{"compound": "clean (001) face of TiSi₂ in the C54 structure", "system": "surface Ti atom (bonded to 6 Si, and to F and N of the adsorbate; 0.1 Å above the adsorbate-free surface's top heavy atom) beside reacted NF3 (split into N (on Si and Ti), F (on Si) and 2 × F (on Ti)), coverage 0.64 per nm²", "method": "r²SCAN ΔSCF on r²SCAN+rVV10 geometries", "remark": "its lab check passed, but had no case like this; the thin slab distorts; the surface is metastable, as it has a lower form; other products may be lower", "core-level Ti 2p3/2 binding-energy shift (relative to the substrate's own line) [eV]": 1.30, "initial-state part of the Ti 2p3/2 shift (relative to the substrate's own line) [eV]": 1.57, "final-state (screening) part of the Ti 2p3/2 shift (relative to the substrate's own line) [eV]": -0.27}